{"compound": "Ru₂Si", "space_group": "Pnma", "system": "(001) face, 7.4 Å film", "method": "DFT (PBEsol)", "surface energy γ [J/m2]": 2.7}
{"compound": "VTaC₂", "space_group": "R-3m", "system": "(11-20) face, 9.2 Å film", "method": "DFT (PBEsol)", "remark": "doubtful: it includes the strain energy of another functional's geometry", "surface energy γ [J/m2]": 3.5}
{"compound": "Ru", "system": "(10-10) face, 11.6 Å film", "method": "PET-OMAD-S (machine-learned potential)", "surface energy γ [J/m2]": 3.2}
{"compound": "ZrTa3C4", "space_group": "P21/m", "system": "(010) surface, 6.4 Å film", "method": "MACE-MPA-0 (machine-learned potential)", "surface energy γ [J/m2]": 2.9}
{"compound": "Cs2InAlBr4Cl2", "space_group": "I4/mmm", "system": "(100) surface, 15.8 Å film", "method": "MACE-MPA-0 (machine-learned potential)", "remark": "doubtful: the cells may differ in a second way, such as a distortion that only some of them made, so their differences needn't come from the stated change", "surface energy γ [J/m2]": 0.0}
{"compound": "rock-salt MgSe", "space_group": "Fm-3m", "system": "(110) surface, 11.7 Å film", "method": "DFT (PBE)", "surface energy γ [J/m2]": 0.7}
{"compound": "La2Pd4CdPb", "space_group": "P-3m1", "system": "(10-10) surface, 8.1 Å film", "method": "PET-MAD-S 1.6 (machine-learned potential)", "surface energy γ [J/m2]": 1.3}
{"compound": "RbGdSe2", "space_group": "R-3m", "system": "(11-20) surface, 8.4 Å film", "method": "MACE-MPA-0 (machine-learned potential)", "surface energy γ [J/m2]": 0.5}